Computed values

formula  symmetry  functional  ε_2^inter(0.5 eV)  ε_2^inter(0.75 eV)  ε_2^inter(1 eV)  ε_2^inter(1.25 eV)  ε_2^inter(1.5 eV)  ε_2^inter(2 eV)
Sc3GaTe2  C2/m  r²SCAN  22  23  22  18  16  11